hybrid DFT (HSE06) predicts that the (11-20) surface of wurtzite gallium(III) arsenide (P6<sub>3</sub>mc, #186) (8.0 Å film) has an electron affinity of 3.5 eV. Experimentally, GaAs (F-43m) has an electron affinity of 4.07 eV (p-type). MACE-MPA-0+D3(BJ) (machine-learned potential) predicts that a neutral S antisite on the Te site (S<sub>Te</sub>) (3-fold site) in ordered Bi<sub>2</sub>S<sub>1.5</sub>Te<sub>1.5</sub> (P-1, #2) (30-atom cell, from the pure elements) has a formation energy of -0.2 eV.